{"formula": "orthorhombic ordered ZnSe0.4Te0.6", "sg": "Imm2", "xc": "DFT-LDA", "theoretical electronic band gap [eV]": 0.7}
{"formula": "orthorhombic BaRu2O6(100) slab", "sg": "Pbam", "case": "9.0 Å film", "xc": "r2SCAN meta-GGA", "work function Φ [eV]": 4.8}
{"formula": "Ni3Sn-type Mn3Sn", "case": "Li_{Sn} center, 1 in 6", "xc": "PBEsol+DMFT", "remark": "doubtful: the cell may not be fully relaxed", "long-time d-shell moment in the paramagnet (maximum over sites) [μ_B]": 3.429, "max. d-shell μ_inst [μ_B]": 3.600}
{"formula": "monoclinic ordered Mg0.625Zn0.375O", "sg": "P2/m", "case": "Li_{Mg} center (site 2 of 3), 1 in 10", "xc": "TASK", "net spin magnetisation per cell [μ_B]": 0.940, "largest single-site spin moment (m_max) [μ_B]": 0.097}
{"formula": "trigonal NbV5(10-10) slab", "sg": "P-3m1", "case": "3.7 Å film", "xc": "SOGGA", "remark": "doubtful: it includes the strain energy of another functional's geometry", "surface energy σ [J m-2]": 3.0}
{"formula": "orthorhombic La2Au4GaSi3", "sg": "C222", "xc": "r²SCAN+SOC", "electronic DOS in a window of about ±0.4 eV centered on the Fermi energy [states/eV per atom]": 0.341}
{"formula": "scheelite-type scandium vanadate(001) slab", "sg": "I4_1/a", "case": "13.2 Å film", "xc": "r2SCAN meta-GGA", "ionization energy [eV]": 8.1}
{"formula": "tetragonal Ti2NiAl", "sg": "P4/mmm", "xc": "HSEsol", "electronic DOS in a window of about ±0.4 eV centered on the Fermi energy [states/eV per atom]": 0.754}
{"formula": "ZrTaC2", "sg": "R-3m", "case": "neutral C vacancy (next to 6 Ta), 32-atom cell", "xc": "HSE03", "electronic DOS in a window of about ±0.4 eV centered on the Fermi energy [states/eV per atom]": 0.233}
{"formula": "rhombohedral Pt4Bi3SbAs4", "sg": "R3", "xc": "DFT (PBEsol)", "cell volume per atom [A^3/atom]": 21}
{"formula": "orthorhombic CoIr2Cu3Al3", "sg": "Fmm2", "xc": "PET-OMat-S (machine-learned potential)", "cell volume per atom [A^3/atom]": 13}
{"formula": "monoclinic CsAuSe2S(001) slab", "sg": "C2/c", "case": "3.5 Å film", "xc": "HSE06+BSE", "binding energy of the first direct exciton [eV]": 2.373, "energy of the first bright exciton [eV]": 1.097}
{"formula": "monoclinic ordered Mg0.5Cd0.25Zn0.25Se(010) slab", "sg": "Cm", "case": "10.4 Å film", "xc": "mBEEF", "conduction band minimum below the vacuum level [eV]": 3.7}
{"formula": "BaMg2S3", "sg": "Immm", "case": "(010) surface, 5.2 Å film", "xc": "r2SCAN meta-GGA", "ionization energy [eV]": 5.6}
{"formula": "orthorhombic ordered Cd0.5Zn0.5S(010) slab", "sg": "Pmc2_1", "case": "13.8 Å film", "xc": "HSE06 hybrid DFT", "avg. NN distance r_NN [Å]": 2.386, "slab thickness d between the centres of the outermost atoms [Å]": 11.76, "shortest interatomic distance [Å]": 2.346}
{"formula": "Sc2Rh5CuB2", "sg": "P4/mbm", "case": "Ga substituting for B, 1 in 8", "xc": "PET-OMat-S (machine-learned potential)", "substitutional energy [eV]": 1.2}
{"formula": "tetragonal ordered Ta0.2Nb0.8(001) slab", "sg": "I4/m", "case": "8.2 Å film", "xc": "r²SCAN+D3(BJ)-ATM", "surface energy σ [J m-2]": 2.8}
{"formula": "orthorhombic ordered Mg0.75Hg0.25S", "sg": "Pmn2_1", "case": "As_{S} center (site 1 of 3), 1 in 16", "xc": "HSE06 hybrid DFT", "theoretical widest band gap in the vicinity of the Fermi level [eV]": 1.347, "theoretical highest occupied to lowest unoccupied eigenvalue gap [eV]": 1.260, "net spin magnetisation per cell [μ_B]": 1, "largest single-site spin moment (m_max) [μ_B]": 0.342}
{"formula": "tetragonal GeSe2 (germanium diselenide)", "sg": "I-42d", "case": "Sn_{Se} center, 1 in 32", "xc": "HSE06 hybrid DFT", "substitutional energy [eV]": 1.2}
{"formula": "tetragonal Ca4Ag3AuPb8", "sg": "I-42m", "xc": "BEEF-vdW", "remark": "doubtful: it includes the strain energy of another functional's geometry", "ΔH_f [eV/atom]": -0.3}
{"formula": "tetragonal MgHf12Al3", "sg": "P4/mmm", "case": "Mg_{Al}^{0} center (site 1 of 2), 32-atom cell, from the pure elements", "xc": "PET-OMat-S (machine-learned potential)", "formation enthalpy [eV]": 1.2}
{"formula": "Zr2Pt2GaSb", "sg": "I-42d", "case": "(110) surface, 6.6 Å film", "xc": "HSEsol", "remark": "doubtful: it includes the strain energy of another functional's geometry", "surface energy σ [J m-2]": 2.0}
{"formula": "trigonal Cs3F2Cl", "sg": "P-3m1", "xc": "DFT-LDA", "remark": "doubtful: it includes the strain energy of another functional's geometry", "ΔH_f [eV/atom]": -2.6}
{"formula": "GdLa2O3", "case": "thin (10-10)-oriented layer, about 9 Å thick (on the ordered crystal's own axes)", "xc": "r2SCAN meta-GGA", "work function Φ [eV]": 3.1}